Calculated properties

We ran r2SCAN on ScPdNi₄ in F4̄3m, no. 216 (uniaxial strain ε = -3% along [110]) and found that its wavenumber of the lowest-lying optical phonon at the Brillouin zone centre (negative if imaginary) is 122.7 cm⁻¹.

When RbAg₂CuS₂ in I4/mmm, no. 139 is calculated with MACE-MPA-0 (machine-learned potential), the wavenumber of the lowest-lying optical phonon at the Brillouin zone centre (negative if imaginary) is -33.45 cm⁻¹.

When Ti2MoZr6N3 in C2/m (-2% uniaxial strain along [010]) is calculated with PBEsol, the wavenumber of the lowest-lying optical phonon at the Brillouin zone centre (negative if imaginary) is 80.89 cm⁻¹.

We ran MACE-MPA-0 (machine-learned potential) on Ba₂Bi₃ in Immm, no. 71 (biaxially strained by -1% in the (001) plane) and found that its wavenumber of the lowest-lying optical phonon at the Brillouin zone centre (negative if imaginary) is 39.08 cm⁻¹.

When SrTiPt2Ga in I-4m2 (-1.5% biaxial strain in the (001) plane, other dimensions held) is calculated with HSE06, the wavenumber of the lowest-lying optical phonon at the Brillouin zone centre (negative if imaginary) is 95.50 cm⁻¹.

We ran MACE-MPA-0 (machine-learned potential) on Al4As3Sb in R3m and found that its wavenumber of the lowest-lying optical phonon at the Brillouin zone centre (negative if imaginary) is 49.94 cm⁻¹.

When Mn₂Fe₂PdCo in P2/m, no. 10 is calculated with PBEsol (remark: doubtful), the wavenumber of the lowest-lying optical phonon at the Brillouin zone centre (negative if imaginary) is 109.4 cm⁻¹.

We ran r²SCAN+rVV10 on TiVS₂Te₂ in P6̄m2, no. 187 and found that its wavenumber of the lowest-lying optical phonon at the Brillouin zone centre (negative if imaginary) is 27.48 cm⁻¹.

When Mg₂Sc₂MoWO₈ in C2/m, no. 12 (uniaxial strain ε = +1.5% along [010]) is calculated with LC-ωPBE (remark: not the ground state), the wavenumber of the lowest-lying optical phonon at the Brillouin zone centre (negative if imaginary) is -137.4 cm⁻¹.

When InGa₃P₃Sb in Pm, no. 6 (sheared by +2.25% between the [010] and [100] axes) is calculated with PBEsol, the wavenumber of the lowest-lying optical phonon at the Brillouin zone centre (negative if imaginary) is 42.88 cm⁻¹.

When InAl2P3 in I-4m2 (at 4 GPa) is calculated with PBEsol, the wavenumber of the lowest-lying optical phonon at the Brillouin zone centre (negative if imaginary) is 78.44 cm⁻¹, the mean phonon thermal conductivity κph at a temperature of 300 K is 26.61 W/mK, the lattice thermal conductivity perpendicular to the c axis at room temperature is 31.07 W/mK and the mean κ_lat of the monoisotopic crystal at room temperature is 26.66 W/mK.

When ZrSnTe₄ in I4̄, no. 82 (lattice parameters set to TiSnTe₄ values) is calculated with r2SCAN, the wavenumber of the lowest-lying optical phonon at the Brillouin zone centre (negative if imaginary) is 37.07 cm⁻¹.

We ran r2SCAN on HgZn₃SeTe₃ in Pmm2, no. 25 (sheared by +3.38% between the [100] and [010] axes) and found that its wavenumber of the lowest-lying optical phonon at the Brillouin zone centre (negative if imaginary) is 27.17 cm⁻¹.

When ordered Mg₀.₅Zn₀.₅Te in P4̄m2, no. 115 (biaxially strained by +1.5% in the (100) plane) is calculated with PBEsol, the wavenumber of the lowest-lying optical phonon at the Brillouin zone centre (negative if imaginary) is 51.59 cm⁻¹.

When CaBiO₃ in R3, no. 146 is calculated with PBEsol, the wavenumber of the lowest-lying optical phonon at the Brillouin zone centre (negative if imaginary) is 100.1 cm⁻¹, the ε∞ (isotropic average) is 5.331, the directionally averaged long-wavelength refractive index is 2.309 and the birefringence Δn (ne − no) is -0.018.

When ScCo₂Al in Fm3̄m, no. 225 is calculated with PET-OMat-S (machine-learned potential), the wavenumber of the lowest-lying optical phonon at the Brillouin zone centre (negative if imaginary) is 208.3 cm⁻¹.

We ran r2SCAN on Cs₂KWF₆ in Fm3̄m, no. 225 and found that its wavenumber of the lowest-lying optical phonon at the Brillouin zone centre (negative if imaginary) is -43.00 cm⁻¹.

When Fe₇Ga in I4/mmm, no. 139 (biaxially strained by -1.5% in the (110) plane) is calculated with PBEsol, the wavenumber of the lowest-lying optical phonon at the Brillouin zone centre (negative if imaginary) is 152.4 cm⁻¹.

We ran PET-OMat-S (machine-learned potential) on In3Ga2N5 in R3m and found that its wavenumber of the lowest-lying optical phonon at the Brillouin zone centre (negative if imaginary) is 57.69 cm⁻¹, its mean phonon thermal conductivity κph at a temperature of 300 K is 47.00 W/mK, its lattice thermal conductivity perpendicular to the c axis at room temperature is 53.54 W/mK and its mean κ_lat of the monoisotopic crystal at room temperature is 48.37 W/mK.

We ran r2SCAN on CsGaTe2 in C2/c (on the lattice of CsGaSe2) and found that its wavenumber of the lowest-lying optical phonon at the Brillouin zone centre (negative if imaginary) is 42.00 cm⁻¹, its ε∞ (isotropic average) is 6.061 and its directionally averaged long-wavelength refractive index is 2.462.

When Ca₅NbO₆ in C2/m, no. 12 (+2.4% axial strain along [100] at fixed cross-section) is calculated with r2SCAN, the wavenumber of the lowest-lying optical phonon at the Brillouin zone centre (negative if imaginary) is 56.19 cm⁻¹.

When BSiPN₄ in R3, no. 146 (biaxially strained by +4.5% in the (101̄0) plane, cell otherwise fixed) is calculated with PBEsol, the wavenumber of the lowest-lying optical phonon at the Brillouin zone centre (negative if imaginary) is 252.3 cm⁻¹, the ε∞ (isotropic average) is 3.933 and the directionally averaged long-wavelength refractive index is 1.983.

We ran PBEsol on HfTaPt₁₀ in C2/m, no. 12 (biaxially strained by -2% in the (001) plane) and found that its wavenumber of the lowest-lying optical phonon at the Brillouin zone centre (negative if imaginary) is 74.45 cm⁻¹.

We ran MACE-MPA-0 (machine-learned potential) on ordered AgCl₀.₇₅Br₀.₂₅ in I4̄2m, no. 121 and found that its wavenumber of the lowest-lying optical phonon at the Brillouin zone centre (negative if imaginary) is 28.67 cm⁻¹.

When Rb₂HgBi in Cmcm, no. 63 is calculated with PBEsol, the wavenumber of the lowest-lying optical phonon at the Brillouin zone centre (negative if imaginary) is -32.10 cm⁻¹.

When Nb₄Cr in R3̄m, no. 166 is calculated with PBEsol, the wavenumber of the lowest-lying optical phonon at the Brillouin zone centre (negative if imaginary) is 167.6 cm⁻¹.

When VNi₂Zn in P4/mmm, no. 123 is calculated with LDA, the wavenumber of the lowest-lying optical phonon at the Brillouin zone centre (negative if imaginary) is 162.4 cm⁻¹.

We ran PBEsol on TaCu₅Al₄ in P4/mmm, no. 123 (lattice parameters set to TaRu₅Al₄ values) and found that its wavenumber of the lowest-lying optical phonon at the Brillouin zone centre (negative if imaginary) is 67.78 cm⁻¹.

We ran r2SCAN on InPO₄ in Cmmm, no. 65 (sheared by +1.8% between the [010] and [100] axes) (remark: doubtful: two programs disagree under PBEsol) and found that its wavenumber of the lowest-lying optical phonon at the Brillouin zone centre (negative if imaginary) is -138.6 cm⁻¹.

When Be5NbO6 in C2/m is calculated with PBEsol, the wavenumber of the lowest-lying optical phonon at the Brillouin zone centre (negative if imaginary) is -384.9 cm⁻¹.

When K2TeI6 in Fm-3m is calculated with AM05, the wavenumber of the lowest-lying optical phonon at the Brillouin zone centre (negative if imaginary) is -28.61 cm⁻¹.

We ran PET-MAD-S 1.6+D3(BJ) (machine-learned potential) on ZnSnBr₆ in R3̄, no. 148 and found that its wavenumber of the lowest-lying optical phonon at the Brillouin zone centre (negative if imaginary) is 40.44 cm⁻¹.